First-principles data

Hf3Te4 (space group R-3m), +0.75% biaxial strain parallel to (0001) by rev-vdW-DF2 -> computed band gap Eg 0.0 eV
hexagonal GeSb4Te7 (space group P-3m1), +1.5% biaxial strain in the (0001) plane by DFT-LDA (remark: doubtful: the gap is so narrow that the bands may be crossed or inverted) -> computed band gap Eg 0.0 eV [experiment: GeSb4Te7 (amorphous): optical gap 0.5 eV (film, optical transmission)]
PtS4Sn (space group P2/m), -2.25% biaxial strain parallel to (001) by GW (G₀W₀@PBE) -> computed band gap Eg 1.3 eV
cubic perovskite HfO3Sr by GW (G₀W₀@LDA) -> computed band gap Eg 5.8 eV [experiment: band gap 6.1 eV (cubic perovskite)]
Ga2BiSe4 (space group P4/nnc) by HSEsol -> computed band gap Eg 2.7 eV
SnSi4C5 (space group I-4m2) by DFT (PBEsol) -> computed band gap Eg 1.0 eV
t-HfO2 by DFT (PBEsol) -> computed band gap Eg 4.6 eV [experiment: HfO2 (monoclinic, P21/c): band gap 5.7 eV]
CsGeI3 (space group R3m) by DFT (PBEsol) -> computed band gap Eg 0.4 eV [experiment: band gap 1.6 eV]